DFT results

harmonic transition-state theory on rev-vdW-DF2 gives CH3CNHCH* → CH3CNHC* + H* on Ru(10-15) (remark: this method missed its lab check on barriers) a log₁₀ of the forward rate constant kf (s⁻¹) at 200 °C of 10.0, a log₁₀ of the forward rate constant kf (s⁻¹) at 300 °C of 10.6, a log₁₀ of the forward rate constant kf (s⁻¹) at 400 °C of 11.0 and a log10 kb (s⁻¹ per site, unit coverages) at 300 °C of 2.9.